At the r²SCAN level, Pr2 Pt2 Y1 (R-3) shows a mass density of 9.67 g/cm³, a signed distance to the hull of all other phases (positive above) of 5 meV/atom and a Fermi-level density of states of 0.82 per eV per atom.
At the HSE06, with the vacuum from r2SCAN+rVV10 level, the (001) surface of Cu2IBr (P4/nmm) shows an ionization energy (HSE06) of 5.42 eV and a HSE06 electron affinity of the most stable surface of 2.90 eV.
According to r2SCAN+rVV10, a (0001) slab of Ba1 Ga1 H1 Si1 (P3m1) (remark: may be polar) has a specific surface energy of 0.91 J/m².
At the r²SCAN level, WRe2Os2 (R-3m) shows a cell volume per atom of 14.7 A^3/atom.